We ran HSE06, with the vacuum from r²SCAN+rVV10 on the (0 0 1) face of NpO3F (Immm, No. 71) and found that its HSE06 ionization potential of the most stable surface is 9.33 eV and its E_vac − EC (HSE06) is 6.51 eV.

When the (1 0 0) face of RbKCuP (Pbcm, No. 57) is calculated with HSE06, with the vacuum from r²SCAN+rVV10, the HSE06 ionization potential of the most stable surface is 1.46 eV and the E_vac − EC (HSE06) is -0.47 eV.

We ran HSE06, with the vacuum from r²SCAN+rVV10 on the (1 0 0) face of defect chalcopyrite cadmium gallium selenide and found that its HSE06 ionization potential of the most stable surface is 7.00 eV and its E_vac − EC (HSE06) is 4.51 eV.

We ran HSE06, with the vacuum from r²SCAN+rVV10 on the (1 1 1) face of indium oxyfluoride (Pbcm, No. 57) and found that its HSE06 ionization potential of the most stable surface is 7.33 eV and its E_vac − EC (HSE06) is 4.51 eV.

When the (1 0 0) face of scandium oxyiodide (C2/m, No. 12) is calculated with HSE06, with the vacuum from r²SCAN+rVV10, the HSE06 ionization potential of the most stable surface is 6.25 eV and the E_vac − EC (HSE06) is 3.18 eV.

We ran HSE06, with the vacuum from r²SCAN+rVV10 on the (0 0 1) face of ZrS2Cl2 (C2/m, No. 12) and found that its HSE06 ionization potential of the most stable surface is 6.70 eV and its E_vac − EC (HSE06) is 4.43 eV.

We ran HSE06, with the vacuum from r²SCAN+rVV10 on the (0001) face of YSI (R-3m, No. 166) and found that its HSE06 ionization potential of the most stable surface is 6.48 eV and its E_vac − EC (HSE06) is 3.19 eV.

When the (1 3 0) face of Ga2Te2Se (Imm2, No. 44) is calculated with HSE06, with the vacuum from r²SCAN+rVV10, the HSE06 ionization potential of the most stable surface is 6.21 eV and the E_vac − EC (HSE06) is 4.47 eV.

When the (10-10) face of 2H-copper scandium oxide is calculated with HSE06, with the vacuum from r²SCAN, the HSE06 ionization potential of the most stable surface is 5.76 eV and the E_vac − EC (HSE06) is 2.06 eV.

We ran HSE06, with the vacuum from r²SCAN+rVV10 on the (1 0 0) face of cadmium thiogallate (CdGa2S4) and found that its HSE06 ionization potential of the most stable surface is 7.91 eV and its E_vac − EC (HSE06) is 4.54 eV.

When the (0001) face of K2NaP (P63/mmc, No. 194) is calculated with HSE06, with the vacuum from r²SCAN+rVV10, the HSE06 ionization potential of the most stable surface is 2.11 eV and the E_vac − EC (HSE06) is 1.07 eV.